Task: estimate the r2SCAN meta-GGA result for GaCo₂Pr [P2/m].
Answer: Pr local moment (4f moments not included) -0.13 Bohr magnetons

Q: What does r2SCAN meta-GGA give for TiErGe [P4/nmm]?
A: The Er local moment (4f moments not included) is -0.14 Bohr magnetons and the Ti local moment (4f moments not included) is 0.72 Bohr magnetons.

Q: What does r2SCAN+rVV10 give for Rb2Nd2PaSe6 [C2/m]?
A: The Pa local moment (4f moments not included) is 0.96 Bohr magnetons.

Task: estimate the r2SCAN meta-GGA result for Pr8CoGa3 [P63mc].
Answer: Co local moment (4f moments not included) 1.18 Bohr magnetons